Calculated properties

Within rev-vdW-DF2//r²SCAN+rVV10, the etch step *CoF + *F → CoF2(g) (the Co is an adatom, and takes F from the terrace) on Co(0001) with 1.2 F/nm² on the terrace (simulation cell with a 0.84 nm² cross-section parallel to the surface) (remark: not checked against measurements; the open-shell product is less sure; the product is barely a minimum) is found to have a ΔE_des of the gaseous product of 2.20 eV. Within r²SCAN molecular dynamics, the oxygen recoil atom in IGZO (InGaZnO4) (layered, ordered Ga/Zn sites, lattice constants b < a < c, 3 In + 1 Zn neighbours, 182 atoms, T = 0 K, PKA direction ≈3° from [100], 60° from the nearest bond direction, impact parameter 0.9 Å on the In atom 3.9 Å along the path, single run with E_PKA = 14.3 eV) is found to have a distance between the recoiling atom and its original site 311.75 fs into the recoil of 3.81 Å. Within harmonic transition-state theory on RPBE//rev-vdW-DF2, the reaction HCOOH* → HCOO* + H* on Ir(111) precovered with 1.9 hfac per nm² (1.61 nm² cell, hfac: hexafluoroacetylacetonate) (remark: any barrier to entering the layer is left out) is found to have a log10 of the reactive sticking coefficient at 300 °C, neglecting site blocking by the layer of -8.9. the dissociation of adsorbed SiCl3CH3 to adsorbed CH3 and SiCl3 on Sc/Si-terminated ScSi(010) (c < a < b setting) was studied in r²SCAN+rVV10//rev-vdW-DF2 (remark: not checked against measurements), where its energy change of the surface reaction, each species adsorbed on its own equals -1.32 eV. A Zn atom (bonded to 3 O and 1 H; to 4 O without the defect; 1.73 Å from the defect) at an O vacancy with one H 2.2 Å away (charge -1; as H on metal; the missing O was bonded to 1 Ga and 3 Zn; the metals nearest to the vacant site are Ga at 1.5 Å, Zn at 1.7 Å, Zn at 1.8 Å, Zn at 2.0 Å and Ga at 3.3 Å) in amorphous Ga-Zn-O with Ga:Zn = 1:1 was studied in r2SCAN (remark: such values missed their lab check; a learned potential made the glass; metals trap two of the electrons), where its ⁶⁷Zn NQCC (C_Q) equals -11.0 MHz and its quadrupole asymmetry parameter η equals 0.63. Within ωB97M-V/C-PCM//B3LYP-D4, the reaction of HCl with HfF3–OHf(OH)3 (model compound for HfO2) that cleaves the Hf–O linkage in aqueous solution (3 additional explicit water molecules, 1 M preassociated etchant, incoming ligand binds to the metal first) (remark: this method missed its lab check; the metal has fewer neighbors than in many solids, so may react far more easily than its film; the metal may hold too few waters; ωB97M-V's barriers on metals are below measured ones; forms with a further bridge, which can be much lower, were left out) is found to have an activation free energy at 25 °C (largest rise from the reactants or any earlier minimum) of 72.5 kJ/mol and a log10 of the per-bond transition state theory rate in s⁻¹ at 25 °C with 1 M preformed etchant complex of 0.1. an Al(001) top electrode / P4mm BaTiO3(001) / SrO-terminated SrRuO3(001) bottom electrode stack under short-circuit conditions (17 cation planes thick, ending in TiO2, cubic perovskite SrRuO3 and fcc Al strained to fit the film, abrupt single-domain model, polarized away from the top interface, reached by spontaneous reversal from the opposite polarity, planes counted from the interface that the polarization points away from) was studied in r²SCAN+rVV10 (remark: not checked against measurements; an electrode reconstructed), where its cation ⟨q_Bader⟩ in cation layer 7 equals 2.28 e, its cation ⟨q_Bader⟩ in cation layer 8 equals 1.56 e, its cation ⟨q_Bader⟩ in cation layer 9 equals 2.28 e, its cation ⟨q_Bader⟩ in cation layer 10 equals 1.56 e, its cation ⟨q_Bader⟩ in cation layer 11 equals 2.28 e and its cation ⟨q_Bader⟩ in cation layer 12 equals 1.56 e. the reaction Hdmap* → dmap* + H* on Al-terminated Ni2Al3(10-11) (Hdmap: 1-dimethylamino-2-propanol, dmap: 1-dimethylamino-2-propoxide) was studied in rev-vdW-DF2, where its breaking O-H bond distance at the TS equals 1.24 Å, its imaginary frequency of the transition state (magnitude, rigid slab) equals 1380 cm^-1, its net Bader charge of the adsorbate at the transition state equals -0.81 e and its ΔZPE‡ (forward) equals -0.17 eV. The Hf-Hf pair (Hf(Al)–Hf(Al)) in theta-alumina (charge +1, spin 1/2, on the Al site with 6 O at a mean 1.93 Å and the Al site with 6 O at a mean 1.93 Å, about Cs symmetry, nucleus: Al with 6 O at 1.83 to 2.05 Å, 3.15 Å from the atom with the most spin) was studied in PBEsol on HSE06 geometries, where its e²qQ/h of ²⁷Al equals 5.13 MHz and its spin-up minus spin-down electron count in the atom's Voronoi cell equals 0.002 electrons. Within binary-encounter-Bethe (BEB) theory on G0W0 levels//ωB97X-D3(BJ), gaseous SiF3(NEtMe) (name: (ethylmethylamino)trifluorosilane) (remark: not checked against measurements) is found to have a total EI cross section (10 eV) of 0.0319 Å², a total EI cross section (12 eV) of 0.264 Å², a total EI cross section (15 eV) of 0.947 Å², a total EI cross section (20 eV) of 3.74 Å², a total EI cross section (30 eV) of 8.97 Å² and a total EI cross section (50 eV) of 14.0 Å². Within r2SCAN, an O atom (bonded to 4 In at 2.12 to 2.35 Å) in amorphous In2O3 (a-In2O3) (defect-free quenched configuration #6) (remark: such values missed their lab check; a learned potential made the glass; the sign means little, as η is near 1) is found to have a ¹⁷O quadrupole coupling C_Q (eQV_zz/h) of -1.50 MHz and a quadrupole asymmetry parameter η of 0.93. Within r²SCAN+rVV10, a shorted capacitor of tetragonal (P42/nmc) ZrO2 (100) between O-ended RuO2(100) electrodes (8 cation planes thick, clamped to the polar phase's lattice, pseudocubic indices, fourfold axis in the plane along the polar phase's long axis, rutile RuO2 strained to fit the film, single domain, at the wider of its two interfaces) (remark: not checked against measurements; an electrode reconstructed; an interface reacted) is found to have an areal density of Zr(film)–Ru(electrode) contacts of 15.0 per nm², a smallest interatomic separation between film-side Zr and electrode-side Ru of 2.87 Å and an average Zr–Ru contact length (Zr in the film, Ru in the electrode) of 3.34 Å. Al on Si's site next to a vacancy of O in alpha-quartz SiO2 (P3221) (net spin 0 μB at charge +1 and 1 μB at charge 0, in a metastable form at charge +1) was studied in DD-r²SCAN (remark: it has rearranged away from the named sites; one charge is never the lowest (negative U); one vibration describes it poorly; such values missed their lab check), where its S_HR in charge state +1, from the geometry of charge state 0 equals 100, its effective harmonic phonon energy of the q = +1 potential energy curve in the +1/0 configuration coordinate diagram equals 30 meV, its S_HR in charge state 0, from the geometry of charge state +1 equals 110, its effective harmonic phonon energy of the q = 0 potential energy curve in the +1/0 configuration coordinate diagram equals 25 meV and its luminescence band width at 0 K for capture of a hole by the defect with charge 0 equals 0.67 eV. an excess Na atom in non-crystalline Ru70Ta30 (relaxed from the largest voids, site-averaged) was studied in r2SCAN (remark: a learned potential made the glass), where its QTAIM charge of Na at the equilibrium position equals 0.72 e, its V_B(Na), relaxed site equals 6.5 Å³, its magnetic moment of Na at rest equals 0 Bohr magnetons and its nearest-neighbour distance from Na at its equilibrium position equals 2.57 Å. The N-Ti pair (N(O)–Ti(Mg)) in periclase (magnesium oxide) (charge 0, spin 1/2, about C4v symmetry, nucleus: O with 6 Mg at 2.09 to 2.10 Å, 4.71 Å from the atom with the most spin, mean of 8 alike) was studied in r²SCAN on HSE06 geometries (remark: in a test radical the isotropic part was over 25% off the all-electron value), where its ¹⁷O Fermi contact term equals -0.67 MHz and its electron–nuclear dipolar coupling constant T for ¹⁷O (A∥ = A_iso + 2T) equals -0.18 MHz. Within r²SCAN+rVV10, the reaction Hf-N + HCl → Hf-Cl + H-N of one molecule with one Hf-N bond in non-crystalline Hf2Si2O5N2 (representative scissile bond of 2.41 Å, attacked Hf center bearing 5 O and 3 N, departing N bearing 2 Si and 2 Hf, angled 90°, 97° and 129° from that bond) (remark: this method missed its lab check on reaction energies; a learned potential made the glass; other bonds change too; the search is unsure in glasses with a metal; the molecule falls apart with no barrier; the attacked bond doesn't fully break) is found to have an overall reaction energy from the free gas molecule and guest-free glass to the product (negative if downhill) of 0.21 eV. the surface reaction AlH(CH3)2_ad → Al(CH3)2_ad + H_ad on Al-terminated Al3Ti(110) in the presence of 6.4 coadsorbed I per nm² (1.4 nm² of surface per periodic cell) was studied in harmonic transition-state theory on RPBE//rev-vdW-DF2 (remark: the surface itself rearranges; the layer rearranges into a lower form than its reference; an adsorbed state may be short-lived; the layer has a lower arrangement that the search missed; the barrier may be far too high, as the path may not begin at the reactant's lowest pose; counts from the reactant's rearranged layer; the top may be too high, as its layer is in a higher form than the reactant's), where its lg(k_fwd/s⁻¹) at 200 °C equals 7.3, its lg(k_fwd/s⁻¹) at 300 °C equals 8.1 and its lg(k_fwd/s⁻¹) at 400 °C equals 8.7. The band of the rock of CH3 bonded to N (the 2nd highest in wavenumber of 3 such; 3 modes per cell) at the reacting site after the step Ge-H* + Hf(NMe2)4 → Ge-Hf(NMe2)3* + HNMe2 on H-passivated Ge(111) surface with one H bonded to each top-layer Ge (cell covering 1.2 square nanometres) was studied in r²SCAN+rVV10 (remark: not checked against measurements; the product may have lower forms), where its out-of-plane IR intensity per cell equals 4.6 km/mol. Within r²SCAN+rVV10, the reaction O-H* + GeF4 → O-GeF3* + HF (first ligand exchange) on monoclinic HfO2(-111) hydroxylated to 2.3 terminal OH/nm² and 2.3 bridging OH/nm² (calculated in a cell of 1.31 square nanometers) (remark: this method missed its lab check on barriers) is found to have an energy of the activated complex with the isolated reactants taken as zero of -2.04 eV and an E_a,rev (from adsorbed products) of 0.66 eV. Within r2SCAN, an excess Zr atom in non-crystalline Mo2C (relaxed from the largest voids, site-averaged) (remark: not checked against measurements; a learned potential made the glass) is found to have an incorporation energy with respect to bulk Zr of 0.09 eV. A Ga atom (bonded to 4 O; 2.94 Å from the defect) at interstitial H (charge +1; as a hydroxyl; nearest metals Zn at 2.3 Å, In at 2.6 Å, Ga at 2.8 Å, Zn at 2.9 Å and Ga at 2.9 Å) in amorphous indium gallium zinc oxide with an atomic ratio of In:Ga:Zn = 1:3:2 was studied in r2SCAN (remark: not checked against measurements; a learned potential made the glass; includes a lasting rearrangement of the glass; without the cell's charged background, about 0.2 eV higher per unit of positive charge; with the core hole its sign may differ), where its Ga 1s binding energy shift without final-state effects, relative to the Ga average in the defect-free film equals -0.31 eV and its change in the atom's initial-state Ga 1s binding energy on introducing the defect equals -0.10 eV. a free-standing (0001) film of 6 cation layers cut from hexagonal (P-3m1) La2O3 (hkl in the 3.9 × 3.9 × 6.1 Å setting, 2×2 supercell, unpassivated, 2 Sr-substituted La sites and 1 O vacancy per 53 Å² cell, dopants in the second cation layer) was studied in PBEsol on r²SCAN+rVV10 geometries (remark: not checked against measurements), where its solution energy (taking up rock-salt SrO and giving off hexagonal La2O3) equals 0.604 eV per Sr and its doping-induced change in the vacuum level difference (dopant-side surface minus opposite surface) equals 0.17 eV. Within LDA, Ruddlesden-Popper Sr5Ti4O13 with 2 Sr replaced by La and 2 Ti replaced by Sc per 2 formula units (lowest-energy configuration located, stress-free cell, space-group symmetry P-1, ideal RP axes chosen with a ≤ b) (remark: not checked against measurements) is found to have a cell parameter a of 3.869 Å, a b-axis lattice constant of 3.876 Å, a unit cell parameter c of 35.897 Å, a volume per formula unit of 269.20 Å³, an average bond angle at anions shared by neighboring octahedra of 166.3 ° and a maximum lattice angle deviation from 90° of 0.2 °. An O atom (bonded to 2 Si at 1.60 to 1.64 Å with an angle of 150°; 3.0 Å from the defect's centre; 4.2 Å into the amorphous SiO2 from the interface) at interstitial H (charge -1; 4.5 Å into the amorphous SiO2 from the interface) in a stack of Si0.75Ge0.25(001)/SiO2 heterostructure with the Si0.75Ge0.25 epitaxially strained to Si was studied in HSE06 ΔSCF (remark: atoms' shifts narrowly missed their lab check; one small model of the interface; the alloy is an ordered stand-in), where its O 1s core-level shift relative to the same atom in the defect-free structure equals -0.88 eV.